* orthorhombic CrMoO4(112) surface (#65): DFT-r2SCAN surface energy γ 1.4 J/m2
* monoclinic Cu2SiSe3(021) surface (#9): DFT-r2SCAN (remark: may be polar) surface energy γ 0.4 J/m2
* tetragonal Fe2MnGa(112) surface (#139): DFT-r2SCAN surface energy γ 1.6 J/m2
* hexagonal Ba3Ta4O12(10-10) surface (#187): DFT-r2SCAN surface energy γ 0.9 J/m2
* monoclinic CePd2Sn2(001) surface (#11): DFT-r2SCAN surface energy γ 1.2 J/m2
* rhombohedral Ca2PH(0001) surface (#166): DFT-r2SCAN surface energy γ 0.4 J/m2
* hexagonal BaThN2(10-10) surface (#194): DFT-r2SCAN surface energy γ 0.7 J/m2
* Ca(SH)2 (Pnnm), (101) surface: DFT-r2SCAN surface energy γ 0.3 J/m2
* CsKTe3 (Cmc21), (010) surface: DFT-r2SCAN surface energy γ 0.2 J/m2
* MnNi3 (I4/mmm), (114) surface: DFT-r2SCAN surface energy γ 2.1 J/m2
* hexagonal Sc4GeN3(20-21) surface (#194): r2SCAN+rVV10 surface energy γ 2.1 J/m2
* tetragonal YPt2Zn4(221) surface (#136): DFT-r2SCAN surface energy γ 1.3 J/m2
* YSb3Se6 (P21/m), (001) surface: r2SCAN+rVV10 surface energy γ 0.2 J/m2
* tetragonal MnFeGa2(102) surface (#123): DFT-r2SCAN surface energy γ 1.2 J/m2
* tetragonal BaPt2S3(101) surface (#92): DFT-r2SCAN (remark: may be polar) surface energy γ 0.8 J/m2
* orthorhombic Cu4Te3S(211) surface (#31): r2SCAN+rVV10 surface energy γ 0.5 J/m2
* orthorhombic Mn5Fe(001) surface (#65): DFT-r2SCAN surface energy γ 2.1 J/m2
* tetragonal Mn11Pd21(100) surface (#123): DFT-r2SCAN surface energy γ 1.6 J/m2
* orthorhombic Ba2Rh3Sn5(121) surface (#72): DFT-r2SCAN surface energy γ 0.8 J/m2
* tetragonal ZrMoN2(110) surface (#123): DFT-r2SCAN surface energy γ 1.4 J/m2
* monoclinic YIn3N4(10-1) surface (#8): DFT-r2SCAN surface energy γ 1.4 J/m2
* orthorhombic ZrSnTe4(021) surface (#36): DFT-r2SCAN surface energy γ 0.1 J/m2
* Cd2MnTe3 (P3m1), (10-12) surface: DFT-r2SCAN surface energy γ 0.4 J/m2
* shirokshinite (KNaMg2Si4O10F2), (001) slab: DFT-r2SCAN (remark: may be polar) surface energy γ 1.0 J/m2